Computed values

CeCo4B4 (cerium cobalt boride) [P4_2/nmc] by r²SCAN -> calculated bandgap 0.00 eV
EuNi2Pt3H3 (europium nickel platinum hydride) [P6mm] by r²SCAN -> net spin moment 0.70 μ_B/atom